First-principles data

HSE06 gives the calcium gallium sulfide Ca3Ga2S6 in R-3m a calculated band gap of 1.7 eV.